DFT results

At the PBEsol level, K3CsCl2I2 (I4/mmm) shows an arithmetic mean of the Voigt and Reuss shear moduli of 6.61 GPa, a Hill Young's modulus EH of 17.03 GPa, a highest phonon frequency at q = 0 for the cell used in the calculation of 149.2 cm^-1, a νH of 0.288, an isotropic aggregate VP of 2.745 km/s and a speed of sound (shear waves, polycrystal) of 1.499 km/s. According to PBE, Ru2TaScSi2 (Pmn21) has a volume per atom of 15.4 Å³/atom. According to PBE, a B-for-N substitution (B(N)) (next to 2 Nb and 4 Ti) in Nb2Ti2CN3 (I4/mmm) (1/12 substitution) has a density of states N(E) averaged over approximately EF ± 0.4 eV of 0.396 states/eV per atom. At the LDA level, an isolated sheet of SnCdGe2Te2 (R3m) (1 monolayer) shows a density of states N(E) averaged over approximately EF ± 0.2 eV of 0.461 states/eV per atom. At the PBEsol level, the (11-20) surface of Pb4SnSeTe4 (R3m) (9.1 Å film) shows an electron affinity of 3.95 eV. At the LDA+SOC level, an isolated sheet of AlGaO3 (R3m) (1 monolayer) (remark: doubtful) shows an ionization potential of 8.68 eV. At the PBE level, the (010) facet of Sn3Te2 (P21/m) (film 8.1 angstroms in thickness) shows a surface energy σ of 0.19 J/m². At the rev-vdW-DF2 level, the (101) facet of In2Ba3O6 (I4/mmm) (film 4.1 angstroms in thickness) (remark: doubtful: it includes the strain energy of another functional's geometry) shows a surface energy σ of 0.81 J/m². According to MACE-MPA-0 (machine-learned potential), a neutral missing O atom (v(O)) (6-fold site) in A-type Y2O3 (30-atom supercell, Y-rich conditions) has a defect formation enthalpy ΔHf of -0.02 eV. According to LDA, Zn2CdMgSe2S2 (Cm) has a CBM effective mass of 0.13 m0. At the PBE level, the (100) surface of LaNi2P2 (I4/mmm) (6.0 Å film) shows a surface energy σ of 1.30 J/m². According to MACE-MPA-0 (machine-learned potential), PdPtSi (I-4m2) (remark: doubtful; without LO-TO splitting) has a highest-frequency Γ mode without LO–TO splitting of 296 cm^-1. At the optB88-vdW level, the (11-20) facet of InAg (P3m1) (film 6.5 angstroms in thickness) shows a density of states N(E) averaged over approximately EF ± 0.2 eV of 0.376 states/eV per atom. According to PBE, Hf2TiSe6 (P-3m1) has a density of states N(E) averaged over approximately EF ± 0.4 eV of 0.179 states/eV per atom. At the LDA (VWN) level, Ru (Fm-3m) shows a density of states N(E) averaged over approximately EF ± 0.4 eV of 1.010 states/eV per atom. According to PBE, C substituting for N (next to 3 In and 1 Sc) in ScInN2 (P3m1) (under +3.6% of biaxial strain in the (0001) plane, 1 in 18) has a lattice parameter a of 3.694 Å, a c-axis length of 5.235 Å, an average distance from the dopant site to its 4 nearest neighbors of 2.211 Å and a relative variation of the volume per atom of 0.370 %.